First-principles data

With DFT (PBE), we obtain for monoclinic Al3Ir in C2/m a density of electronic states g(E) within roughly 0.2 eV on either side of the Fermi level of 0.310 states/eV per atom.
With r2SCAN meta-GGA, we obtain for rhombohedral TaHfC2 in R-3m a density of electronic states g(E) within roughly 0.2 eV on either side of the Fermi level of 0.261 states/eV per atom and a mean carrier speed at the Fermi energy of 7.971 10⁵ m/s.
Calculations on hexagonal Ni6TaHf in P-6m2 with PW91 yield a density of electronic states g(E) within roughly 0.2 eV on either side of the Fermi level of 0.462 states/eV per atom.
Calculations on rock-salt HfC in Fm-3m (+1% biaxial strain in the (001) plane) with DFT (PBEsol) yield a density of electronic states g(E) within roughly 0.2 eV on either side of the Fermi level of 0.144 states/eV per atom, an E_strain of 4.359 meV atom⁻¹ and an average in-plane stress (tensile positive) of 5.722 GPa.
Calculations on tetragonal Ni2Pt in I4/mmm (+1.6% uniaxial strain along [110]) with DFT (PBEsol) yield a density of electronic states g(E) within roughly 0.2 eV on either side of the Fermi level of 1.644 states/eV per atom, a mean carrier speed at the Fermi energy of 2.752 10⁵ m/s, a near-EF spin polarization of -69.13 % and a highest spin magnetic moment among all atomic sites of 0.733 μB.
With DFT-LDA, we obtain for tetragonal Ga4Na in I4/mmm (-0.5% uniaxial strain along [001]) a density of electronic states g(E) within roughly 0.2 eV on either side of the Fermi level of 0.195 states/eV per atom, an E_strain of 0.212 meV atom⁻¹ and a uniaxial tensile stress (negative in compression) of -0.677 GPa.
With DFT (PBEsol), we obtain for orthorhombic InNi2ZrCd in Cmmm (-0.5% uniaxial strain along [001]) a density of electronic states g(E) within roughly 0.2 eV on either side of the Fermi level of 0.594 states/eV per atom.
Calculations on hcp Ta with DFT (PBEsol) yield a density of electronic states g(E) within roughly 0.2 eV on either side of the Fermi level of 1.294 states/eV per atom.
Calculations on cubic Ta3SiGe4 in P-43m with DFT (PBEsol) yield a density of electronic states g(E) within roughly 0.2 eV on either side of the Fermi level of 0.693 states/eV per atom.
Calculations on Ag6AlSb in Pmm2 with r2SCAN+rVV10 yield a density of electronic states g(E) within roughly 0.2 eV on either side of the Fermi level of 0.266 states/eV per atom.
Calculations on hexagonal NiSi in P63/mmc (started as wurtzite) with DFT (PBEsol) yield a density of electronic states g(E) within roughly 0.2 eV on either side of the Fermi level of 0.480 states/eV per atom, a mean carrier speed at the Fermi energy of 7.107 10⁵ m/s and an energy relative to the P213 phase of 462.2 meV atom⁻¹.
With WC, we obtain for HfNb4N5 in I4/m a density of electronic states g(E) within roughly 0.2 eV on either side of the Fermi level of 0.316 states/eV per atom.
Calculations on PdPt5Ge3 in Amm2 (+1.8% shear strain between [100] and [001]) with revPBE yield a density of electronic states g(E) within roughly 0.2 eV on either side of the Fermi level of 0.214 states/eV per atom.
With r2SCAN meta-GGA, we obtain for trigonal TiLaSO6 in P312 a density of electronic states g(E) within roughly 0.2 eV on either side of the Fermi level of 0.428 states/eV per atom.
With DFT (PBE), we obtain for Ni4AgCuSn2 in R-3m (+1.6% biaxial strain in the (0001) plane, other dimensions held) a density of electronic states g(E) within roughly 0.2 eV on either side of the Fermi level of 0.586 states/eV per atom, an E_strain of 7.114 meV atom⁻¹ and an average in-plane stress (tensile positive) of 4.859 GPa.
Calculations on orthorhombic Mo2W2Nb in Fmm2 (-1.5% biaxial strain in the (001) plane) with DFT (PBE) yield a density of electronic states g(E) within roughly 0.2 eV on either side of the Fermi level of 0.479 states/eV per atom, an E_strain of 10.17 meV atom⁻¹ and an average in-plane stress (tensile positive) of -6.842 GPa.